Calculated properties

DFT (r2SCAN) run on Zr27PTe26 [P-6m2, No. 187], (11-21)-oriented surface finished: E_surf = 1.22 J m⁻²
r2SCAN+rVV10, against HSE06's band edges run on HgCd2Se3 [Cc, No. 9], sodium replacing cadmium finished: defect donor level below the conduction band edge = 0.69 eV, acceptor level above the VBM = 0.25 eV, depth of the deepest CTL from the closest band edge = 0.25 eV
DFT (r2SCAN) run on CuZn2InS4 [I-4] finished: volumetric mass density = 4.46 g/cm3, decomposition energy (negative if stable) = 4 meV/atom, cohesion energy = 3.44 eV/atom
DFT-PBEsol run on Zr4NiP [P4/mcc] finished: volumetric mass density = 7.02 g/cm3, decomposition energy (negative if stable) = 72 meV/atom, DOS at the Fermi level = 0.93 per eV per atom
DFT (r2SCAN) run on Sc4SeS4 [C2/m, No. 12] finished: elongation of the equilibrium crystal shape = 1.03, equilibrium morphology flatness = 1.071, Wulff area ratio A_{hkl}/A_total for the dominant form = 63 %, mean surface energy of the equilibrium morphology = 0.55 J m⁻², formation energy of a 5 nm nanoparticle = -2.024 eV/atom, Wulff crystal sphericity = 0.83
DFT (r2SCAN) run on α-Zn2V2O7 [C2/c, No. 15], (111)-oriented surface finished: E_surf = 0.70 J m⁻²
r2SCAN+U run on TbCrTeO6 [P-31c, No. 163], (0001)-oriented surface finished: E_surf = 1.52 J m⁻²
DFT (r2SCAN) run on BaSn3S4 [Pm, No. 6] finished: volumetric mass density = 4.77 g/cm3, decomposition energy (negative if stable) = 43 meV/atom, cohesion energy = 3.89 eV/atom